Computed values

WC gives tetragonal CoNi4Ag3 in No. 99 (+3% biaxial strain parallel to (100)) a magnetization M of 0.50 μB per atom.
HSEsol predicts that trigonal HfTiPtS6 in No. 156 has a calculated min. direct gap of 1.063 eV.
MACE-MPA-0 (machine-learned potential) gives monoclinic Fe2As2O7 in No. 14 (remark: doubtful: it relaxed to a cell whose proportions differ from the given one's by over 8%) a bulk modulus of 71 GPa.
r2SCAN gives hexagonal CaRh5 in No. 191 an electronic DOS in a window of about ±0.2 eV centered on the Fermi energy of 1.335 states/eV per atom.
mBJ gives tetragonal Hf2ZrSiO8 in No. 111 an energy at which optical absorption first reaches 10 per micrometre of 6.296 eV, a R at 589 nm of 11.00 %, a 589 nm refractive index of 1.993, a 589 nm extinction coefficient of 0.000, a 193 nm refractive index of 2.646 and a 193 nm extinction coefficient of 0.254.
r2SCAN predicts that orthorhombic NbPtSi in No. 74 has a D_calc of 11.69 g/cc, a nearest-neighbor distance averaged over all atoms of 2.603 angstrom, a lattice parameter a of 5.046 angstrom, a b-axis lattice constant of 5.172 angstrom, a lattice constant c of 6.883 angstrom and a mean distance between the platinum site and the 6 closest atoms of 2.525 angstrom.
DSH predicts that monoclinic C3ClN in No. 11 (at p = 1.5 GPa) has a calculated min. direct gap of 6.367 eV.
PBEsol predicts that IrRh6In in P4/mmm (+1.5% uniaxial strain along [001]) has an electronic DOS in a window of about ±0.2 eV centered on the Fermi energy of 0.893 states/eV per atom, an E_strained − E_unstrained of 2.484 meV atom⁻¹ and a uniaxial stress (+ tensile, − compressive) of 3.834 GPa.